DFT results

Compound & Case & Functional & Remark & Result \\
\hline
Hf substituting for Mo near the interface of amorphous HfO2 on single-layer MoS2 & monolayer MoS2 side of interface 2, 3.0 Å in, site with 6 S neighbours & HSE06+D3(BJ) & one site in one model; this method missed its lab check & isotropic Mo-95 hyperfine coupling of the atom with the most spin (charge state +1) 31.8 MHz \\
(V_S + Cl) near the interface of monolayer MoS2 with an overlying amorphous Al2O3 film & interface 1, 1.5 Å deep in the monolayer MoS2 & HSE06+D3(BJ) & one site in one model; this method missed its lab check & isotropic Mo-95 hyperfine coupling of the atom with the most spin (charge state 0) 74.8 MHz \\